DFT results

Calculations on the initial uptake of tetrakis(dimethylamido)zirconium with no inhibitor on Cu2O(100) with 5.6 bridging OH per nm² (a model of copper's native oxide) versus amorphous SiO2 with 4.1 OH per nm² (precursor at 10 Pa) with transition-state theory on HSE06-D3(BJ)//r2SCAN+rVV10 (no better than guessing on published processes) (remark: r2SCAN+rVV10 missed its lab check on sticking probabilities; first steps on ideal surfaces, not a film's selectivity; one patch of a glass that a learned potential made; the slab has a lower form; this approach missed its lab check on selectivity; uptake on SiO2 may be too high; uptake on oxidised Cu may be too high) yield a log₁₀ of the uptake-rate ratio of oxidized Cu to SiO<sub>2</sub> at 150 °C of 0.0, a log₁₀ of the uptake-rate ratio of oxidized Cu to SiO<sub>2</sub> at 250 °C of 0.0 and a log₁₀ of the uptake-rate ratio of oxidized Cu to SiO<sub>2</sub> at 350 °C of 0.0.